According to HSE06+D3(BJ), ZrVS3Te in P3m1, #156 has a magnetic moment of 0.3 μ_B/atom.